Formula; Space group; Case; lab value; Theory; Remark; Result
tetragonal SnZnCu₂S₄; #82; uniaxial strain ε = -1.5% along [001]; unstrained SnZnCu2S4 (I-4): thermal conductivity 4.72 W/(m K) (300 K); GGA-PBEsol; doubtful: differences from other cells or methods may come from unequal k-meshes, smearings or other settings; "average lattice thermal conductivity at 300 K 12.60 W/(m·K); phonon thermal conductivity perpendicular to the c-axis at 300 K 12.78 W/(m·K); lattice contribution to the c-axis thermal conductivity at 300 K 12.25 W/(m·K); average lattice thermal conductivity of the isotopically pure crystal at 300 K 12.86 W/(m·K)"
hexagonal AcCsS₂; #194; -; -; DFT-LDA; -; "min. optical phonon freq. at Γ (imag. as negative) 31.29 1/cm; average high-frequency dielectric constant 4.808; direction-averaged n(0) 2.193; optical birefringence (extraordinary minus ordinary) -0.144"
cubic GaNiPdZr; #216; -; -; HSE06 hybrid DFT; -; computed energy band gap 0.0 eV
cubic AuCuDy₂; #225; [110], [001] shear strain component = +4.5%; -; optPBE-vdW; -; net magnetization 2.3 μB per atom
NiGe; P4/nmm; -4.5% biaxial strain in the (110) plane; -; PET-MAD-S 1.6 (machine-learned potential); -; "strain-induced change in total energy 63.04 meV atom⁻¹; half-trace of the in-plane stress tensor (compression negative) -19.43 GPa"
trigonal WTiSe₂Te₂; #156; -; -; r²SCAN+rVV10; without LO-TO splitting; highest phonon wavenumber at q = 0 (without LO–TO splitting) 327 1/cm
KInO2; P63/mmc; -; -; GGA-PBEsol; -; optical birefringence (extraordinary minus ordinary) -0.177
monoclinic ZrAuAsO₅; #15; -; -; r²SCAN+rVV10; -; volume 15 Å^3/atom
tetragonal BiHf₄Zn₄Sb₃; #107; -; -; HSE06 hybrid DFT; -; computed energy band gap 0.0 eV
orthorhombic SnHgSe; #67; -; -; r2SCAN meta-GGA; -; computed energy band gap 0.0 eV
tetragonal CuNb₂Zr₂; #139; -; -; r2SCAN meta-GGA; -; volume 19 Å^3/atom
TiNb2Mo3; Cmmm; -; -; MACE-MPA-0 (machine-learned potential); -; formation energy -0.1 eV/atom
Ta3NbAsP3; Cm; -; -; GGA-PBEsol; -; B0 207 GPa
ZnSbAs2; Cm; on the lattice of SnSbAs2; -; r2SCAN meta-GGA; doubtful: it relaxed to a cell whose proportions differ from the given one's by over 8%; "density of states within about 0.2 eV of the Fermi energy 0.432 states/eV per atom; average electron speed at the Fermi level 4.521 10⁵ m/s"
tetragonal WRuCN; #109; -; -; r2SCAN meta-GGA; -; volume 11 Å^3/atom
HgMgSe2; Pmc21; -; -; HSE06 hybrid DFT; -; longest Hg bond length in the first coordination shell 2.674 Å
tetragonal YLa₂Mg; #99; -; -; GGA-PBEsol; -; Debye temperature (elastic) 211.0 K
trigonal VTi₅C₃N₃; #156; -; -; AM05; -; computed energy band gap 0.0 eV
trigonal ordered Ga₀.₇₅Al₀.₂₅As; #156; -; Ga0.75Al0.25As (alloy, F-43m): band gap 1.81 eV (film, 300 K, direct, reflectivity); DFT-LDA; -; computed energy band gap 0.6 eV
BeZn2; I4/mmm; -; -; PET-OMat-S (machine-learned potential); -; min. optical phonon freq. at Γ (imag. as negative) 93.25 1/cm
wurtzite InN; -; uniaxial strain ε = +3% along [11̄00]; "unstrained InN (P63mc): electron mobility 3300 cm²/(V s); unstrained InN (wurtzite, P63mc): hole mobility 30 cm²/(V s) (300 K)"; PBEsol on HSE06 bands + SOC; -; "orientation-averaged electron mobility at 300 K 6166 cm2/V·s; electron mobility parallel to the applied stress at 300 K 6094 cm2/V·s; average electron mobility perpendicular to the stress at 300 K 6202 cm2/V·s; μh (300 K, directional average) 94.87 cm2/V·s; hole mobility along the stress direction at 300 K 44.60 cm2/V·s; 300 K mobility of holes averaged over directions perpendicular to the stress 120.0 cm2/V·s"
cubic AlZnMgCa; #216; -; -; WC; -; "density of states within about 0.2 eV of the Fermi energy 0.315 states/eV per atom; average electron speed at the Fermi level 9.134 10⁵ m/s"
cubic NbSc₃O; #221; -; -; optB88-vdW; -; computed energy band gap 0.0 eV
HfRh2Ni; P4/mmm; -; -; DFT-LDA; -; "density of states within about 0.2 eV of the Fermi energy 0.992 states/eV per atom; average electron speed at the Fermi level 3.265 10⁵ m/s"
rhombohedral ordered PbHgSe₁.₅Te₀.₅; #160; -; -; PET-OMAD-S (machine-learned potential); -; formation energy -0.2 eV/atom
triclinic MoNb₂O₈; #1; -; -; optB86b-vdW; -; conduction-band effective mass 1.03 m_0
tetragonal ordered Mg₀.₂Hg₀.₈O; #87; keeping the MgCd₄O₅ lattice; -; HSE06 hybrid DFT; -; density of states within about 0.2 eV of the Fermi energy 0.169 states/eV per atom
trigonal Mo₄W₃Ta₂; #164; -; -; GGA-PBEsol; -; formation energy -0.1 eV/atom
orthorhombic Pb₃Ru₅; #65; -; -; PET-OMat-S (machine-learned potential); -; volume 17 Å^3/atom
tetragonal GaP; #107; -; GaP (phase not stated): band gap 2.3 eV (indirect, approximate); GGA-PBEsol; -; computed energy band gap 0.0 eV
triclinic ordered ScTe₀.₅Se₁.₅; #1; under biaxial strain of -4.5% in the (010) plane; -; r2SCAN meta-GGA; -; volume 25 Å^3/atom
trigonal ordered SnSSe₀.₅Te₀.₅; #156; -; -; r²SCAN+D3(BJ); without LO-TO splitting; highest phonon wavenumber at q = 0 (without LO–TO splitting) 316 1/cm